formula & symmetry & system & functional & remark & computed VBM–CBM gap [eV] & observed \\
\hline
NiCoGeSi & Pmc2$_1$ & uniaxially strained by +3% along [100], zero transverse strain & GGA-PBEsol & - & 0.0 & - \\
stannic oxide & P4$_2$/nmc & - & PBE0 & - & 3.2 & SnO2 (P42/mnm): band gap = 3.6 eV (0 K) \\
ordered In$_{0.25}$Ga$_{0.25}$Al$_{0.5}$N & P-6m2 & pressurized to 4 GPa & HSE06@PBE & - & 2.6 & - \\
AlGa$_2$BN$_4$ & Pm & - & HSE06@PBE & - & 3.8 & - \\
Ga$_3$P$_2$As & I-4m2 & - & HSEsol & - & 2.0 & - \\
ordered In$_{0.5}$Al$_{0.25}$Ga$_{0.25}$As$_{0.75}$Sb$_{0.25}$ & Amm2 & Amm2 ordered phase, 100% dissimilar pairs & HSE03 & - & 0.7 & - \\
Ge$_3$Hf$_3$N$_8$ & Pm & - & PBE0@PBE & - & 3.7 & - \\
LaYSi$_2$O$_7$ & C2 & in the unit cell of YLuSi$_2$O$_7$ & MS2 & - & 5.4 & - \\
rubidium lead trichloride & Pm-3m & pressurized to 2 GPa & GLLB-SC & - & 2.4 & - \\
ordered Ga$_{0.5}$Al$_{0.5}$As & Pmc2$_1$ & - & HSE06@PBE & - & 1.7 & - \\
Mo$_3$Ag & P4/mmm & - & r²SCAN & - & 0.0 & - \\
ordered Cd$_{0.75}$Zn$_{0.25}$Se & R-3m & - & GGA-PBEsol & - & 0.0 & - \\
SnPb$_4$Se$_5$ & I4/mmm & - & HSE & doubtful: the k-points may have missed a band edge, or a crossing of bands & 0.4 & - \\
LaCuC$_2$O$_6$ & R-3 & - & PBE+D3(BJ) & - & 1.2 & - \\
AlRuLa$_2$O$_6$ & I4/m & - & HSE03 & doubtful: the run may have ended in a false, metastable or unconverged electronic or spin state & 0.0 & - \\
Co$_6$TaTi & P4/mmm & uniaxially strained by +3.6% along [100], zero transverse strain & GGA-PBE & - & 0.0 & - \\